{"compound": "Fe3Ge2", "space_group": "R-3m", "method": "r²SCAN", "V/N [Å³/atom]": 13.8}